Formula & Case & Method & Length of the new tin–silicon bond in the reaction product [Å] \\
\hline
Si(100)-2×1 fully terminated by H–Si–Si–H dimers & reaction Si-H* + Sn(iPr)(NMe2)3 → Si-Sn(iPr)(NMe2)2* + HNMe2 (ligand exchange on a hydrogen-ended surface), A_cell = 1.18 nm² & r²SCAN+rVV10 & 2.62 \\